Calculated properties

## Au-In compound Au₅In in #155, Al(In), 1 in 4
r²SCAN results
cell parameter a: 5.008 angstrom
unit cell dimension c: 14.85 angstrom
average bond length at the dopant site (12 nearest neighbors): 2.878 angstrom
relative variation of the volume per atom: -1.377 %

## Ga₃Al₅PAs₇ in #6
PBEsol results
cell parameter a: 9.770 angstrom
cell length b: 3.993 angstrom
unit cell dimension c: 9.772 angstrom

## InTe in C2/m, Sn substituting for In (site 2 of 3), 1 in 18
r2SCAN+D3(BJ) results
cell parameter a: 18.43 angstrom
cell length b: 4.331 angstrom
unit cell dimension c: 11.03 angstrom
average bond length at the dopant site (4 nearest neighbors): 2.920 angstrom
relative variation of the volume per atom: -0.431 %

## Sn2Si4CGe5 in R3
r²SCAN results
cell parameter a: 6.717 angstrom
unit cell dimension c: 19.49 angstrom
density: 4.742 g/cc
average distance from each atom to its closest neighbor: 2.254 angstrom
average nearest-neighbor distance around Sn (CN = 4): 2.521 angstrom

## Zr₂N₂ClI in #25
HSE06+D3 results
cell parameter a: 3.623 angstrom
cell length b: 4.097 angstrom
unit cell dimension c: 9.060 angstrom
density: 4.604 g/cc
average distance from each atom to its closest neighbor: 2.352 angstrom
average nearest-neighbor distance around Cl (CN = 2): 2.635 angstrom

## Sc5GeS5 in C2/m, N substituting for S (site 2 of 3), 1 in 20
r²SCAN results
cell parameter a: 11.74 angstrom
cell length b: 5.232 angstrom
unit cell dimension c: 7.402 angstrom
average bond length at the dopant site (5 nearest neighbors): 2.303 angstrom
relative variation of the volume per atom: -1.327 %

## LaYCu2O2Te2 in P4mm, P substituting for Te (site 2 of 2), 1 in 8
r²SCAN results
cell parameter a: 4.066 angstrom
unit cell dimension c: 9.280 angstrom
average bond length at the dopant site (4 nearest neighbors): 2.316 angstrom
relative variation of the volume per atom: -1.942 %

## SrTlSCl in R3m, N substituting for S, 1 in 7
r2SCAN+rVV10 results
cell parameter a: 4.216 angstrom
unit cell dimension c: 23.06 angstrom
average bond length at the dopant site (6 nearest neighbors): 2.716 angstrom
relative variation of the volume per atom: -2.295 %